- BaMnF4 (Cmc21), (100) surface, ending in BaMnF4 over BaMnF4: r²SCAN+U filled surface states above valence top 0.18 eV, empty surface states below conduction bottom 0.15 eV, tensile surface stress averaged over directions 0.6 N/m
- SrAgBiSe3 (P21/m), (10-1) surface, ending in Sr over Se, from the bulk band edges: r²SCAN+rVV10 ionization potential 3.6 eV